Calculated properties

At the OFR2 level, gallium replacing zinc in BaNi₃Zn₂ [P6/mmm, #191] (doped with 25% gallium) shows a density of states within about 0.4 eV of the Fermi level of 0.510 states/eV per atom.
At the WC level, CoNi₂ [P3̄m1, #164] shows a calculated band gap of 0.00 eV.
According to PET-MAD-S 1.6 (machine-learned potential), germanium replacing gallium (site 2 of 2) in ordered In₀.₂₅Ga₀.₂₅Al₀.₅Sb [Amm2, #38] (1 out of 4) has a substitution energy of 0.82 eV.
According to r²SCAN+rVV10, a 2D sheet of NiO₈Pt₃ [R3̄m, #166] (2-layer stack) has a cleavage energy of 0.44 J/m².
At the MACE-MPA-0 (machine-learned potential) level, a neutral native niobium interstitial in CHfInNb [P3̄m1, #164] (32-atom supercell, elemental reference states) shows a formation energy of 4.43 eV.
According to BEEF-vdW, CaIr₄Si₄Zr [P4/mmm, #123] has a density of states within about 0.4 eV of the Fermi level of 0.310 states/eV per atom.
According to HSE03, the (110) facet of NbRu₃TaTi [P4mm, #99] (4.3 Å slab) (remark: doubtful: it includes the strain energy of another functional's geometry) has a surface energy of 2.45 J/m².
At the PET-OMAD-S (machine-learned potential) level, AgBaSi [P6₃/mmc, #194] shows a lowest optical phonon at the zone centre (negative if imaginary) of 57.18 cm⁻¹.
At the evGW0@r²SCAN level, Br₆Pb₂Sn [C2/m, #12] shows a calculated band gap of 3.10 eV.
According to r²SCAN+rVV10, a neutral nickel-on-iron antisite defect (next to 4 B, 8 Co, 2 Fe and 1 Ni) in B₄Co₄Fe₃Ni [Cmm2, #35] (36-atom supercell, elemental reference states) has a formation energy of -0.02 eV.
According to LDA, the (110) facet of IrNiScTi [F4̄3m, #216] (4.4 Å slab) has a density of states within about 0.2 eV of the Fermi level of 0.978 states/eV per atom.
According to r2SCAN, AuBa₂ [P3̄m1, #164] has a lattice constant a of 4.766 Å and a lattice constant c of 7.698 Å.